Within DFT-r2SCAN, rhombohedral Ca2ScNbO6 [R3] is found to have a net moment of 0.00 μB/atom.
Within DFT-PBEsol, AcNiSi3 [I4mm] is found to have a net moment of 0.00 μB/atom.
Within DFT-r2SCAN, orthorhombic Re2Al3Ge [Amm2] is found to have a net moment of 0.11 μB/atom.
tetragonal TiTcRuSb [P4/nmm] was studied in r2SCAN+rVV10, where its net moment equals 0.00 μB/atom.
hexagonal ReOsB4 [P-6m2] was studied in DFT-PBE, where its net moment equals 0.00 μB/atom.
tetragonal TiCuBe2 [P4/mmm] was studied in r2SCAN+rVV10 (remark: the magnetic order is undecided), where its net moment equals 0.00 μB/atom.
Within DFT-r2SCAN, tetragonal K2TiGeSe4 [I-42m] is found to have a net moment of 0.00 μB/atom.
Within DFT-HSE06, rhombohedral Mg2ZnTeO6 [R3] is found to have a net moment of 0.00 μB/atom.
orthorhombic ScSCl [Pmmn] was studied in DFT-r2SCAN, where its net moment equals 0.00 μB/atom.
In2GaAsSe3 [P3m1] was studied in HSE06+D3, where its net moment equals 0.00 μB/atom.
cubic NiSeS [P2_13] was studied in DFT-r2SCAN, where its net moment equals 0.00 μB/atom.
tetragonal RbPt2B2 [I4/mmm] was studied in DFT-r2SCAN, where its net moment equals 0.00 μB/atom.
Within DFT-r2SCAN, orthorhombic Os2B3 [Cmcm] is found to have a net moment of 0.00 μB/atom.
Within r2SCAN+rVV10, rhombohedral YBiTe3 [R3m] is found to have a net moment of 0.00 μB/atom.
cubic ZrAuGa [F-43m] was studied in DFT-r2SCAN, where its net moment equals 0.00 μB/atom.
Within DFT-r2SCAN, rhombohedral AlBC2 [R-3m] is found to have a net moment of 0.00 μB/atom.